Computed values

Compound	Symmetry	System	Functional	Remark	Result
Al	Fm-3m	brittle cleavage on a (111) plane containing an interstitial hydrogen layer, 3.63 H per nm² or 1 per 4 primitive cells of the plane, neutral cell, cut between atomic planes 2.30 Å apart	PBEsol on rescaled r²SCAN geometries	not checked against measurements	change in the rigid work of separation per H atom (from the pure crystal's) -0.45 eV; peak traction (in rigid separation, estimated at r2SCAN's peak opening) 10.7 GPa; relative change in the peak traction (from the pure crystal's, estimated at r2SCAN's peak opening) -12.0 %
single nitrogen vacancy near the interface of fully strained Al0.25Ga0.75N on (0001)-oriented GaN	-	3.6 Å into the GaN from interface 2, the N face, (000-1), of GaN against Al0.25Ga0.75N, at a site bonded to 4 Ga, Fermi level at the VBM of GaN, against N2 molecules	HSE06	one site in one model; not checked against measurements	formation energy (charge +3) 0.14 eV; formation energy (charge +2) 0.67 eV; formation energy (charge +1) 1.09 eV; formation energy (charge 0) 4.16 eV; formation energy (charge -1) 7.31 eV
Th at the coincidence interface of Ir(111) with Si-terminated 3C-SiC(111)	-	substituting on the most compressed Ir site, one solute atom per 0.77 nm², matched at 4:3 surface cells, rotated by 30°, SiC strained by 1.9% and 1.9%	r2SCAN	not checked against measurements; an idealized interface, with no sites tried inside the SiC	segregation energy from a substitutional site in bulk Ir (negative if bound) -0.63 eV
amorphous InGaZnO_x (In/Ga/Zn molar ratio 4/1/1)	-	O atom (of a hydroxyl; neighbours In at 2.12 Å (which has 6 O), Zn at 2.13 Å (5 O), In at 2.31 Å (6 O); H at 0.973 Å; 0.97 Å from the defect) at interstitial H (charge -1; as a hydroxyl; nearest metals In at 2.5 Å, Zn at 2.6 Å, In at 2.7 Å, In at 2.7 Å and In at 3.0 Å)	r2SCAN	such values missed their lab check; a learned potential made the glass; it may ionize in a larger cell; metals trap two of the electrons, and in HSE06 such forms are almost never as stable as charge +1	quadrupole coupling C_Q of ¹⁷O -5.86 MHz; field-gradient asymmetry η 0.30